CaMg2Bi2 (space group P-3m1), (0001) biaxial strain, ε = +1.5% / vdW-DF3-opt2 / calculated direct gap E_g,dir: 0.379 eV
SnPS3 (space group R-3), -1% axial strain in the [11-20] direction / GW (G0W0 from PBE) / calculated direct gap E_g,dir: 2.516 eV
B2PAs (space group P-4m2), at 16 GPa / DD-RSH-CAM / calculated direct gap E_g,dir: 1.894 eV
Ba4BiAsO8 (space group Cmmm), uniaxial strain ∥ [100]: +1.5%, transverse dimensions constant / HSE06 hybrid DFT / calculated direct gap E_g,dir: 3.058 eV / energy difference ΔE with respect to the unstrained lattice: 1.896 meV/atom / uniaxial stress σ (positive in tension): 2.401 GPa
Cs2NaAlCl6 (space group Fm-3m) / GLLB-SC / calculated direct gap E_g,dir: 7.784 eV
Pb2CdSSe2 (space group Imm2) / HSE06 hybrid DFT / calculated direct gap E_g,dir: 1.634 eV
LiKHgTe (space group F-43m) / mBJ / calculated direct gap E_g,dir: 1.960 eV
K2YBiS4 (space group P2/m), +2.25% uniaxial strain along [100], other dimensions held / HISS+SOC / calculated direct gap E_g,dir: 2.596 eV / energy difference ΔE with respect to the unstrained lattice: 3.891 meV/atom / uniaxial stress σ (positive in tension): 2.067 GPa